MgMnB4 (Pbam, orthorhombic)
functional: DFT (r2SCAN)
quadrupole coupling size (Mn): 33.5 MHz
highest NQR line (Mn): 9.82 MHz

TlYGeCl6 (P312, trigonal)
functional: r2SCAN+rVV10
quadrupole coupling size (Ge): 0.273 MHz
highest NQR line (Ge): 0.045 MHz
field gradient Vzz (Cl): -5.56 ×10²¹ V/m²
field gradient's asymmetry (Cl): 0.82
quadrupole coupling size (Cl): 11.0 MHz
highest NQR line (Cl): 6.08 MHz

Rb2U2ZrS6 (C2/m, monoclinic)
functional: r2SCAN+rVV10
quadrupole coupling size (Zr): 2.72 MHz
highest NQR line (Zr): 0.741 MHz

ZnGa2Br8 (C2/m)
functional: r2SCAN+rVV10
quadrupole coupling size (Ga): 16.2 MHz
highest NQR line (Ga): 9.20 MHz